## TaLa2SrS6Cl in P21
hybrid DFT (HSE06) results
calculated band gap: 2.56 eV

## NaO3 in Pcca
hybrid DFT (HSE06) results
calculated band gap: 3.29 eV

## Ca2SrONF in Pnma
hybrid DFT (HSE06) results
calculated band gap: 3.34 eV

## Zn2TeSe in I-42d
hybrid DFT (HSE06) results
calculated band gap: 2.13 eV
measured: ZnSe0.5Te0.5 (alloy, F-43m): band gap = 2.12 eV

## AlTaNi2 in Fm-3m
DFT (r2SCAN) results
calculated band gap: 0.00 eV
measured: band gap = 0 eV (Heusler, a metal, no gap)

## Bi25RhMg24Li2Na26 in P2
hybrid DFT (HSE06) results
calculated band gap: 0.00 eV

## Na3CuNb2Sb2O12 in R-3
DFT (r2SCAN) results
calculated band gap: 0.15 eV

## SnZn12Mg3Se16 in I-43m
r2SCANh results
calculated band gap: 1.27 eV